Simulation summary

1. Pd3Zn2Al2 [R-3m], (0001) surface, 20.4 Å film: optB86b-vdW (remark: doubtful: it includes the strain energy of another functional's geometry) surface energy per unit area 1.34 J/m^2
2. orthorhombic perovskite terbium cobaltate, (100)-oriented surface, 5.5 Å thick film: PBEsol surface energy per unit area 1.28 J/m^2
3. CoPtNi2 [I4/mmm], (100) surface, 3.6 Å film: PBEsol surface energy per unit area 2.52 J/m^2
4. Cu2CdSiS2Se2 [No. 42], (110)-oriented surface, 11.1 Å thick film: r²SCAN surface energy per unit area 0.64 J/m^2
5. HgZnSSe [No. 6], (010)-oriented surface, 18.1 Å thick film: PBEsol surface energy per unit area 0.23 J/m^2
6. Sc-Rh-Ga compound Sc2Rh3Ga [No. 164], (10-10)-oriented surface, 11.4 Å thick film: r²SCAN surface energy per unit area 2.02 J/m^2
7. lithium barium silver phosphide (LiBa2AgP2) [No. 187], (11-20)-oriented surface, 11.1 Å thick film: HSE06 surface energy per unit area 0.77 J/m^2
8. Mg3ZnAl [C2/m], (110) surface, 16.7 Å film: HSE06 (remark: doubtful: it includes the strain energy of another functional's geometry) surface energy per unit area 0.68 J/m^2